formula	symmetry	system	method	result
intermetallic Ni3Pd	P-6m2	-	EAM (force field)	elastic constant C44 42.23 GPa; Poisson's ratio (Hill average) 0.327; longitudinal speed of sound in a polycrystal 4.710 km/s; transverse speed of sound in a polycrystal 2.386 km/s; elastic Debye temperature 346.5 K
Ge3C	P3m1	-	PBE	density 5.370 g/cm³; mean distance to the nearest neighbour 2.167 Å; lattice constant a 3.664 Å; lattice constant c 12.23 Å; mean distance from the C site to its 4 nearest neighbours 2.150 Å
manganese zinc sulfide MnZn4S5	P3m1	P3m1 order with 20% unlike pairs	PBE	volume 20.6 Å³ per atom
CuBiSbCl	P3m1	at 2 GPa	HSE06	calculated band gap 0.71 eV